4H-carborundum, oxygen–hydrogen complex (O_C–Hᵢ), 4H polytype, -1 charge state, C site with 4 Si neighbors at 1.89 Å / r²SCAN (remark: such values missed their lab check) / ΔE_B(C 1s) w.r.t. perfect bulk (initial-state approx., 1 atom, 3.4 Å from defect center) -0.50 eV / C 1s binding energy shift from the defect-free crystal in the initial-state approximation, for one atom 3.5 Å from the defect centre (lower value of 2 site types at this distance) -0.53 eV / C 1s BE(defective) − BE(pristine), initial state only, single atom, higher-valued of 2 kinds of site at 3.5 Å from the defect centre -0.32 eV / ΔE_B(C 1s) w.r.t. perfect bulk (initial-state approx., 1 atom, 3.6 Å from defect center) -0.56 eV